DFT results

At the DFT-r2SCAN level, orthorhombic Ba$_3$WO$_5$Cl$_2$ in Cmcm shows an elastic constant C$_{44}$ of 6.1 GPa, an elastic constant C$_{55}$ of 19.8 GPa and an elastic constant C$_{66}$ of 16.1 GPa.
At the DFT-r2SCAN level, orthorhombic Y$_2$Cu in Pnma shows a free-carrier plasma frequency of 2.26 eV, a root mean square (RMS) electron velocity on the Fermi surface of 2.46 ×10⁵ m/s, a ρλ of 25.9 ×10⁻¹⁶ Ω m², a minimum plasma frequency of 1.87 eV, an ω$_p$,max of 2.78 eV and a ρλ along the most favorable axis of 17.2 ×10⁻¹⁶ Ω m².
At the r²SCAN+rVV10 level, BaTh2ZnP4 (barium thorium zinc phosphide) in Cmcm shows a Ba 5p electron count per atom (filled states) of 6.0, a DOS-weighted average of E − E$_{VBM}$ over occupied Ba 5p states of -12.73 eV, a Th 6d electron count per atom (filled states) of 2.5, a Th 5f electron count per atom (filled states) of 0.6, a DOS-weighted average of E − E$_{VBM}$ over occupied Th 5f states of -1.02 eV and a Zn 3d electron count per atom (filled states) of 9.9.
According to DFT-r2SCAN, tetragonal Ni$_5$ZnSe in P4/mmm has a Bader volume averaged over Ni sites of 11.4 Å³, a Bader volume averaged over Zn sites of 10.5 Å³ and a Bader volume averaged over Se sites of 16.5 Å³.
According to DFT-r2SCAN, orthorhombic Ni$_3$Pt$_3$Al$_2$ in Pmmm has a bandwidth of hyperbolic dispersion of 0.00 eV and an average imaginary part of the interband relative permittivity (800–2500 nm) of 38.
According to r²SCAN+U, trigonal NaMgVCl$_6$ in P$\bar{3}$1c has a valence-band effective DOS at 300 K of 4.3e+20 per cm³, a separation of the two highest valence bands in the VBM spin channel of 0.00 eV and an absolute energy difference between the majority- and minority-spin VBMs of 0.93 eV.
According to r²SCAN+U, tetragonal Mg$_6$CrVO$_8$ in P4/mmm has a density of states at the Fermi level of 0.045 per eV per atom.
According to DFT-r2SCAN, HfH2Po in R3m has a m$_e$* in the ab plane of 0.32 m_e and an electron effective mass along the c axis of 0.31 m_e.
At the DFT-r2SCAN level, tetragonal titanium dioxide in I4/mmm shows a hole effective mass m$_h$* in the (001) plane of 0.98 m_e and a m*$_h$,∥c of 4.3 m_e. Measurements on TiO2 (anatase, I41/amd) find a hole mass of 0.8 m_e and a hole mass of 0.8 m_e (298 K).
At the r²SCAN+rVV10 level, SrAl2Te4 in Cccm shows a Bader volume averaged over Sr sites of 21.5 Å³, a Bader volume averaged over Al sites of 8.0 Å³ and a Bader volume averaged over Te sites of 47.7 Å³.
According to DFT-r2SCAN, tetragonal Zr$_2$Cu$_2$Zn in P4/mbm has a 4d-projected local density of states at the Fermi level per eV per zirconium atom of 1.45, a 3d-projected local density of states at the Fermi level per eV per copper atom of 0.15 and a 3d-projected local density of states at the Fermi level per eV per zinc atom of 0.014.
At the r²SCAN+rVV10 level, triclinic RbPtH$_2$Cl$_8$ in P$\bar{1}$ shows a hole mass 14° off the (010) normal of 3.0 m_e, a hole effective mass at 18° from [101] of 5.2 m_e and a hole effective mass at 14° from [10$\bar{1}$] of 6.8 m_e.
At the r²SCAN shifted to the HSE06 gap level, LiNbO3-type zinc metatitanate shows a direct-transition absorption onset at α = 1 × 10⁴ cm⁻¹ of 4.66 eV, a calculated E$_{onset}$ − E$_g$ of 0.09 eV, a direct-transition absorption onset at α = 10 × 10⁴ cm⁻¹ of 4.82 eV, a direct contribution to the absorption coefficient at 589 nm of 0.00 per μm and an ideal solar cell efficiency for a 0.5 μm thick absorber with direct absorption only of 0.0 %.
According to r²SCAN+rVV10, trigonal Pu$_2$AsCl$_2$ in P$\bar{3}$m1 has a magnetic moment per atom of 2.2 μ_B/atom.
According to DFT-r2SCAN, trigonal Rb$_3$Bi$_2$PaO$_9$ in P$\bar{3}$m1 has an atomic volume of 16 Å³ per atom.
At the DFT-r2SCAN level, orthorhombic cesium monofluorophosphate in Pnma shows an elastic constant C$_{44}$ of 11.4 GPa, an elastic constant C$_{55}$ of 11.3 GPa and an elastic constant C$_{66}$ of 7.0 GPa.